When the reaction N-H* + MoO2Cl2 → N-MoO2Cl* + HCl at a full inhibitor layer of phenol (bound by phenol → C6H5O* + H*; 1.7 per nm²), less one molecule per cell, on amorphous Si3N4 with 4.3 NH2 and 4.3 NH per nm² (1.16 nm² cell) is calculated with r2SCAN+rVV10 (remark: one patch of a glass that a learned potential made; the slab has a lower form), the Bader charge of the reacting N atom at the transition state is -1.56 e, the Bader charge of the reacting H atom at the transition state is 0.47 e, the Bader charge of the reacting Mo atom at the transition state is 2.51 e and the Bader charge of the reacting Cl atom at the transition state is -0.74 e.